DFT results

Q: What does r2SCAN meta-GGA give for Ru3VTe6 (R-3, No. 148) (remark: doubtful: the cell and its end members may not have kept one structure)?
A: The energy relative to the composition-weighted average of Ru2Te3 and V2Te3 in their R-3 forms is -18.66 meV atom⁻¹.